Simulation summary

## Ho2CuS2O14Te2 (P-1, triclinic)
r2SCAN+U results
MFA critical temperature neglecting the 4f magnetic moments: 6.7 K
Weiss constant θ without 4f-electron moments: -6.6 K
spin-wave bandwidth: 3.5 meV
maximum magnon velocity v_max: 2.7 km s⁻¹
slowest spin-wave velocity vsw: 0.10 km s⁻¹

## Zr6PtBi (Pm-3)
r2SCAN results
bare Drude plasma energy: 2.57 eV
position of the lowest plasmon resonance: 16.59 eV
−Re(ε)/Im(ε) at a wavelength of 633 nm: 0.71
solar absorptance at zero transmittance: 34 %
luminous transmittance T_lum for a 10 nm thin film: 23 %
absorptive part ε2 of the interband dielectric function averaged from 800 to 2500 nm: 56

## WTeBr9 (P21/m)
r2SCAN+U+rVV10 results
E above hull: 13 meV atom⁻¹
ρ_calc: 4.82 g/cc

## ordered Cd0.2Zn0.8Te0.8Se0.2 (Imm2, orthorhombic)
r2SCAN+rVV10 results
E_form: -0.58 eV/atom

## BiPd4 (Imma, orthorhombic)
r2SCAN results
Vzz at the Bi nucleus: 13.5 ×10²¹ V/m²
asymmetry parameter of the electric field gradient at Bi: 0.67
unsigned quadrupole coupling constant (QCC) of Bi: 138 MHz
maximum bismuth nuclear quadrupole resonance (NQR) frequency: 22.2 MHz

## Sn4PdNi2 (R-3m, rhombohedral)
r2SCAN results
elastic tensor component C11: 167 GPa
elastic tensor component C12: 91.5 GPa
elastic tensor component C13: 72.4 GPa
elastic tensor component C33: 190 GPa
elastic tensor component C44: 61.8 GPa
elastic tensor component C14: -6.8 GPa

## Mn3Fe2O8 (Pmn21)
r2SCAN+U results
electron effective mass along a: 2.1 mₑ
effective electron mass in the c direction: 3.0 mₑ
electron effective mass along the b axis: 6.4 mₑ

## La7C2Bi3 (Cmmm, orthorhombic)
r2SCAN+rVV10 results
closest La–C contact distance: 2.40 Å
closest La–Bi contact distance: 3.48 Å

## Zn5AgZr6 (Immm, orthorhombic)
r2SCAN results
perceptual lightness L*: 79
redness (a*): -1
CIE 1976 b* coordinate: 3
C*ab: 3

## La2AsSe (R-3m, rhombohedral)
r2SCAN+rVV10 results
imaginary part of the interband dielectric function at 3 eV: 5.0
imaginary part of the interband dielectric function at 5 eV: 7.8

## NbYGe (I4/mmm, tetragonal)
r2SCAN results
4p orbital population per Ge atom (occupied states): 3.1
occupied Ge 4p band centre relative to EF: -2.51 eV

## AuMgAs (P63mc, hexagonal)
r2SCAN results
DOS(EF) (with SOC): 0.06 per eV per atom

## Fe3Mn4Sc2C3 (C2/c, monoclinic)
r2SCAN results
plasma energy: 1.32 eV
vF,rms: 1.33 ×10⁵ m/s
λ × ρ0: 40.1 ×10⁻¹⁶ Ω m²
lowest Drude plasma frequency: 1.10 eV
largest principal plasma frequency: 1.47 eV
ρλ product along the best axis: 34.4 ×10⁻¹⁶ Ω m²

## LaNi2Au (Pmma)
r2SCAN results
average Bader volume of La: 20.6 Å³
average Bader volume of Ni: 12.8 Å³
average Bader volume of Au: 25.1 Å³

## PdNi3Sr2Ge4 (P-4m2, tetragonal)
r2SCAN results
elastic tensor component C11: 158 GPa
elastic tensor component C12: 46.4 GPa
elastic tensor component C13: 74.1 GPa
elastic tensor component C33: 135 GPa
elastic tensor component C44: 57.6 GPa
elastic tensor component C66: 27.9 GPa

## ZrBi2Rb3Te6 (C2/m, monoclinic)
r2SCAN+rVV10 results
E_form: -0.85 eV/atom

## Ca2Rh2As (Fdd2)
r2SCAN results
reflectance (λ = 450 nm): 45 %
reflectance (λ = 550 nm): 43 %
reflectance (λ = 633 nm): 47 %
reflectance (λ = 650 nm): 47 %

## Tl2Ni3PtS6 (P-3m1)
r2SCAN results
CBM effective mass: 0.62 mₑ

## EuPt4Ge12 (Im-3)
r2SCAN results
average Bader volume of Eu: 20.0 Å³
average Bader volume of Pt: 22.2 Å³
average Bader volume of Ge: 18.0 Å³

## NbPSe (Immm, orthorhombic)
r2SCAN results
elastic tensor component C44: 81.7 GPa
elastic tensor component C55: 97.9 GPa
elastic tensor component C66: 78.1 GPa

## CsK2TiBr6 (P1)
HSE06 results
calculated bandgap energy: 2.67 eV

## AuSbS3 (P21/c, monoclinic)
r2SCAN+rVV10 results
elastic tensor component C46: -3.5 GPa

## YGeF7 (P21)
HSE06 results
calculated bandgap energy: 8.60 eV

## Ir2La4Te (R-3m, rhombohedral)
r2SCAN+rVV10 results
shear modulus of elasticity: 21.3 GPa
tensile modulus: 55.0 GPa
Poisson's ratio ν: 0.29
ρ_calc: 8.09 g/cc
bulk modulus −V(∂P/∂V): 40.8 GPa
universal anisotropic index: 1.1

## Ru2FeScC (P4/mmm, tetragonal)
r2SCAN results
reflectance dip wavelength: 460 nm
reflectance at the dip: 47 %

## CaAs2F12 (I-42d, tetragonal)
r2SCAN results
average net Bader charge per Ca atom: 1.74 e
average net Bader charge per As atom: 3.27 e
average net Bader charge per F atom: -0.69 e

## AlIn2Pd4Sr (R-3m, rhombohedral)
r2SCAN results
remark: metallic, and in good metals electrons carry most of the heat
ratio of bulk to shear moduli (K/G): 2.72
longitudinal speed of sound: 3.77 km s⁻¹
transverse sound velocity: 1.87 km s⁻¹
average elastic wave velocity vm: 2.10 km s⁻¹
θ_Debye: 231 K
minimum lattice thermal conductivity: 0.57 W/(m·K)

## Ca11Sr (P4/mmm, tetragonal)
r2SCAN results
average Bader volume of Sr: 32.1 Å³
average Bader volume of Ca: 45.3 Å³

## AuPtW (P4/nmm, tetragonal)
r2SCAN results
5d orbital population per W atom (occupied states): 4.9
occupied W 5d band centre relative to EF: -3.22 eV
5d orbital population per Pt atom (occupied states): 8.9
occupied Pt 5d band centre relative to EF: -3.97 eV
5d orbital population per Au atom (occupied states): 9.7
occupied Au 5d band centre relative to EF: -4.20 eV

## GaCuBrCl3 (P1, triclinic)
r2SCAN+rVV10 results
valence-band separation Ev1 − Ev2: 0.01 eV

## ScAm2TaO7 (Imma)
r2SCAN results
average net Bader charge per Sc atom: 2.13 e
average net Bader charge per Am atom: 2.09 e
average net Bader charge per Ta atom: 3.04 e
average net Bader charge per O atom: -1.34 e

## CuRh6Ti5 (Immm, orthorhombic)
r2SCAN results
Vzz at the Cu nucleus: -0.71 ×10²¹ V/m²
asymmetry parameter of the electric field gradient at Cu: 0.51
unsigned quadrupole coupling constant (QCC) of Cu: 3.76 MHz
maximum copper nuclear quadrupole resonance (NQR) frequency: 1.96 MHz